First-principles data

Q: What does r2SCAN give for Nb₂BS MAX phase?
A: The formation enthalpy is -1.02 eV atom⁻¹.

Q: What does HSE06 give for LiSbN₂ in Pmc2₁?
A: The calculated bandgap is 2.23 eV.

Task: estimate the r2SCAN+rVV10 result for ZrGeTe₃Se in Pnma.
Answer: formation enthalpy -0.70 eV atom⁻¹

Q: What does r2SCAN+rVV10 give for Mn₃Br₈ in C2/m (remark: the magnetic order is undecided)?
A: The largest local moment is 4.37 μ_B, the magnetization is 0.13 T and the ferromagnetic stabilization energy relative to the lowest competing magnetic order is -2 meV per magnetic atom.

Task: estimate the r2SCAN+rVV10 result for K₂CuSb in Cmcm.
Answer: V/N 31.7 Å3/atom

Task: estimate the r2SCAN+rVV10 result for Tl₄HgTe₃ in I4/mcm.
Answer: formation enthalpy -0.27 eV atom⁻¹

Task: estimate the r2SCAN result for Ac₂GeF₂ in P3̄m1.
Answer: D_calc 7.44 g/cm^3, decomposition energy (negative if stable) 86 meV/atom and cohesion energy 5.29 eV atom⁻¹

Task: estimate the r2SCAN result for Rb2Ni3Se4 in Fmmm.
Answer: magnetization M 0.00 μB per atom

Q: What does HSE06 give for Na₃AgO₂ in Ibam?
A: The calculated smallest direct band-gap energy E_g,dir is 2.48 eV.

Task: estimate the r2SCAN+rVV10 result for CsSnBrCl₂ in P2₁/c.
Answer: V/N 35.0 Å3/atom

Q: What does r2SCAN give for NbRe2Si in Fm-3m?
A: The formation enthalpy is -0.21 eV atom⁻¹.

Task: estimate the r2SCAN+D4 result for BiIBr₂ in C2/m.
Answer: formation enthalpy -0.68 eV atom⁻¹

Q: What does r2SCAN give for Ti2Pd3 in Cmcm?
A: The D_calc is 8.94 g/cm^3, the decomposition energy (negative if stable) is -1 meV/atom, the cohesion energy is 4.95 eV atom⁻¹ and the DOS at E_F is 0.67 per eV per atom.

Task: estimate the r2SCAN result for TiOI in Pmmn.
Answer: lowest plasma energy ħω_p over all polarisations 0.30 eV, solar absorptance of a flat surface 63 %, plasmonic figure of merit −ε′/ε″ at 633 nm 0.00, reflectivity R(λ = 633 nm) 31 %, daylight transmittance at a film thickness of 10 nm 63 % and reflectance contrast between polarisations at 633 nm 22 points

Q: What does r2SCAN, of the electrons alone give for TeCl2 in P21/m?
A: The birefringence is 1.095 and the refraction index is 2.770.

Task: estimate the r2SCAN+rVV10 result for LiLaTe2 in R-3m.
Answer: V/N 31.4 Å3/atom